DFT results

Crystal, Space group, System, Method, Remark, Result
α-Al2O3, R-3c, "Ca on Al's site next to Si on Al's site, charge +1, spin 1/2, about C1 symmetry, nucleus: Ca with 6 O at 2.06 to 2.36 Å, part of the defect, 4.07 Å from the atom with the most spin", HSE06, -, ⁴³Ca nuclear quadrupole coupling constant -5.04 MHz; electric field gradient asymmetry parameter 0.58; spin-up minus spin-down electron count in the atom's Voronoi cell 0.015 electrons; site-projected net spin of s character (PAW sphere) 0.003 electrons; p-orbital spin population in the atom's PAW sphere 0.006 electrons; d-projected spin magnetization within the atom's PAW sphere 0.009 electrons
monoclinic ZrO₂, P2₁/c, "(Ca_{Zr}–Hᵢ) defect complex, charge 0, spin 1/2, about C1 symmetry, nucleus: Ca with 1 H at 2.21 Å and 7 O at 2.22 to 2.50 Å, part of the defect, 2.5 Å from the atom with the most spin", r²SCAN on HSE06 geometries, this charge is never the stable one, ⁴³Ca nuclear quadrupole coupling constant -1.48 MHz; spin-up minus spin-down electron count in the atom's Voronoi cell 0.006 electrons
wurtzite AlN, P6₃mc, "(Ca_{Al}–Zr_{Al}) defect complex, charge +1, spin 1/2, about C1 symmetry, nucleus: Ca with 5 N at 2.16 to 2.76 Å, part of the defect, 2.19 Å from the atom with the most spin", DD-PBE0 on HSE06 geometries, "the sign means little, as η is near 1", ⁴³Ca nuclear quadrupole coupling constant 2.98 MHz
C-type Y₂O₃, -, "(Ca_{Y}–N_{O}) defect complex, charge +2, spin 1, on the Y site with 6 O at a mean 2.28 Å, about C1 symmetry, nucleus: Ca with 5 O at 2.22 to 2.39 Å and 1 N at 2.45 Å, part of the defect, 2.45 Å from the atom with the most spin", r²SCAN on HSE06 geometries, -, ⁴³Ca nuclear quadrupole coupling constant -6.01 MHz; spin-up minus spin-down electron count in the atom's Voronoi cell 0.022 electrons